Computed values

Compound  Symmetry  Functional  Remark  Highest optical phonon frequency at Γ [cm⁻¹]
W3V  Cmcm  MACE-MPA-0 (machine-learned potential)  without LO-TO splitting  288
LiAuH2  R-3m  HSE  without LO-TO splitting  2040
SrCo3Ga2  P6/mmm  HSE  doubtful; without LO-TO splitting  240
ordered Hf0.25Zr0.75Br2  R3m  rVV10  without LO-TO splitting  253